Computed values

compound & system & method & remark & ⁶⁷Zn NMR quadrupolar coupling parameter C_Q [MHz] \\
\hline
amorphous In-Zn-O with In:Zn = 1:2 & Zn atom (bonded to 4 O; 3.60 Å from the defect) (the lower in coupling of 2 such) at an O vacancy holding one H (charge -1; as H on metal; the missing O was bonded to 1 In and 3 Zn; nearest metals In at 1.9 Å, Zn at 1.9 Å, Zn at 2.3 Å, Zn at 2.4 Å and Zn at 3.6 Å) & LAK on r2SCAN geometries & such values missed their lab check; a learned potential made the glass; it may ionize in a larger cell; metals trap two of the electrons, and in HSE06 such forms are almost never as stable as charge +1 & 23.0 \\